Computed values

Hg substituting for Au (site 4 of 5) in Ag9Au5 (space group P3m1) (20% Hg) was studied in PW91 (remark: doubtful), where its N(E) within ~0.4 eV of E$_{F}$ equals 0.284 states/eV per atom. Within TPSS, an Ag$_{\mathrm{Rh}}$ center in Ti$_{2}$Rh (space group I4/mcm) (Ag doping level: 25%) is found to have a N(E) within ~0.4 eV of E$_{F}$ of 1.543 states/eV per atom. An Ir$_{\mathrm{Al}}^{×}$ center in Ir$_{3}$Al (space group Pm$\bar{3}$m) (32-site supercell) was studied in TPSS, where its N(E) within ~0.4 eV of E$_{F}$ equals 0.835 states/eV per atom. Ag substituting for Pd in Sr2Pd2In (space group C2/c) (8.33% Ag) was studied in DFT (PBE), where its N(E) within ~0.4 eV of E$_{F}$ equals 0.496 states/eV per atom. TiWAl$_{6}$ (space group Cmmm) was studied in optB88-vdW, where its N(E) within ~0.4 eV of E$_{F}$ equals 0.265 states/eV per atom. Within GFN1-xTB (tight binding), a Li$_{\mathrm{i}}^{×}$ center in SnSi$_{4}$C$_{3}$Ge$_{2}$ (space group Cm) (30-site supercell) is found to have a N(E) within ~0.4 eV of E$_{F}$ of 0.156 states/eV per atom. Within WC, L12 Pd$_{3}$Au (space group Pm$\bar{3}$m) (remark: doubtful) is found to have a N(E) within ~0.4 eV of E$_{F}$ of 1.152 states/eV per atom. In$_{2}$SiS (space group R3m) was studied in DFT (LDA), where its N(E) within ~0.4 eV of E$_{F}$ equals 0.201 states/eV per atom. A N$_{\mathrm{O}}$ center (next to 1 Ir) in Ba$_{2}$IrO$_{4}$ (space group I4/mmm) (sublattice concentration 1/20) was studied in DFT (LDA), where its N(E) within ~0.4 eV of E$_{F}$ equals 0.465 states/eV per atom. Within rev-vdW-DF2, a Se$_{\mathrm{Mo}}^{×}$ center in TaMoS$_{2}$Se$_{2}$ (space group P$\bar{6}$m2) (24-site supercell) is found to have a N(E) within ~0.4 eV of E$_{F}$ of 0.520 states/eV per atom. TiVSi4 (space group P2/c) was studied in DFT (r2SCAN), where its N(E) within ~0.4 eV of E$_{F}$ equals 0.348 states/eV per atom. NbWSSe$_{3}$ (space group P3m1) was studied in optB88-vdW, where its N(E) within ~0.4 eV of E$_{F}$ equals 0.394 states/eV per atom. Within DFT (r2SCAN), a neutral Ge vacancy (next to 2 Ge and 2 Pb) in PbGe3 (space group P-4m2) (32-atom cell) is found to have a N(E) within ~0.4 eV of E$_{F}$ of 0.297 states/eV per atom. Within r2SCAN+rVV10, MnP-type palladium monogermanide(010) (space group Pnma) (d$_{slab}$ = 3.6 Å) is found to have a N(E) within ~0.4 eV of E$_{F}$ of 0.520 states/eV per atom. Within DFT (PBE), an In$_{\mathrm{Si}}$ center (site 1 of 2) in HfNbSi$_{2}$O$_{8}$ (space group I$\bar{4}$m2) (sublattice concentration 1/6) is found to have a N(E) within ~0.4 eV of E$_{F}$ of 0.206 states/eV per atom. Within DFT (r2SCAN), a Ge$_{\mathrm{Al}}$ center in CaF2-type platinum dialuminide (sublattice concentration 1/16) is found to have a N(E) within ~0.4 eV of E$_{F}$ of 0.366 states/eV per atom. Within RPBE, a Sb$_{\mathrm{Si}}$ center (site 2 of 3) in CSi$_{7}$ (space group R3) (sublattice concentration 1/28) is found to have a N(E) within ~0.4 eV of E$_{F}$ of 0.211 states/eV per atom. Within DFT (PBEsol), SrPd$_{3}$Pt$_{2}$ (space group Cmmm) is found to have a N(E) within ~0.4 eV of E$_{F}$ of 0.756 states/eV per atom and a mixing enthalpy with respect to P6/mmm SrPt$_{5}$ and P6/mmm SrPd$_{5}$ of -32.64 meV/atom. K$_{4}$PCl (space group R$\bar{3}$m) was studied in PBE+D4 (remark: doubtful), where its N(E) within ~0.4 eV of E$_{F}$ equals 0.149 states/eV per atom. Within DFT (r2SCAN), a Bi$_{\mathrm{V}}$ center in α-Sr$_{2}$VO$_{4}$ (sublattice concentration 1/5) is found to have a N(E) within ~0.4 eV of E$_{F}$ of 0.202 states/eV per atom, a spin polarization near E$_{F}$ of 87.51 %, a total spin moment m$_{s}$ of the cell of 3 Bohr magnetons and a maximum site-projected spin moment of 0.585 Bohr magnetons. Within MS2, Ta substituting for Hf in HfZr3N4 (space group Pm-3m) (1 in 4) is found to have a N(E) within ~0.4 eV of E$_{F}$ of 0.302 states/eV per atom. Within DFT (PBEsol), a neutral Ni-on-Al antisite in NiCuAl (space group P3m1) (27-atom cell) (remark: doubtful: the average over energy may be far from the value at the Fermi level itself, and can even change the other way) is found to have a N(E) within ~0.4 eV of E$_{F}$ of 0.617 states/eV per atom. Within LAK, a H$_{\mathrm{i}}^{×}$ center in ZrMoN$_{2}$ (space group P$\bar{6}$m2) (32-site supercell) is found to have a N(E) within ~0.4 eV of E$_{F}$ of 0.390 states/eV per atom. Within DFT (r2SCAN), HfPd$_{2}$ (space group I4/mmm) (+2.4% biaxial strain in the (001) plane) is found to have a N(E) within ~0.4 eV of E$_{F}$ of 0.507 states/eV per atom. PdPtGe$_{2}$ (space group Pmc2$_{1}$) was studied in LAK, where its N(E) within ~0.4 eV of E$_{F}$ equals 0.254 states/eV per atom. A V$_{\mathrm{C}}^{×}$ center (next to 4 W) in WSiC$_{2}$ (space group P3m1) (32-site supercell) was studied in DFT (PBEsol), where its N(E) within ~0.4 eV of E$_{F}$ equals 0.299 states/eV per atom. Within DFT (PBEsol), Ti$_{3}$AlN$_{4}$ (space group P$\bar{4}$3m) is found to have a N(E) within ~0.4 eV of E$_{F}$ of 0.518 states/eV per atom. A nitrogen dopant on an oxygen site (2-fold site) in HgGeO₃ (space group R32, #155) (1 out of 18) was studied in DFT (PBE), where its N(E) within ~0.4 eV of E$_{F}$ equals 0.176 states/eV per atom. Within LAK, N substituting for Si in MgB2Si2 (space group Pnnm) (12.5% N) is found to have a N(E) within ~0.4 eV of E$_{F}$ of 0.206 states/eV per atom. ordered Cs$_{0.5}$Rb$_{0.5}$Cd$_{4}$As$_{3}$ (space group P2/m) was studied in DFT (PBE), where its N(E) within ~0.4 eV of E$_{F}$ equals 0.073 states/eV per atom and its mixing enthalpy with respect to R$\bar{3}$m RbCd$_{4}$As$_{3}$ and R$\bar{3}$m CsCd$_{4}$As$_{3}$ equals 1.531 meV/atom. Within DFT (r2SCAN), hexagonal antiperovskite LiBa$_{3}$N is found to have a N(E) within ~0.4 eV of E$_{F}$ of 0.752 states/eV per atom. Within DFT (r2SCAN), a Cd$_{\mathrm{Al}}$ center (site 1 of 3) in Ag$_{2}$Al$_{5}$ (space group R$\bar{3}$m) (Cd doping level: 5%) (remark: doubtful) is found to have a N(E) within ~0.4 eV of E$_{F}$ of 0.302 states/eV per atom.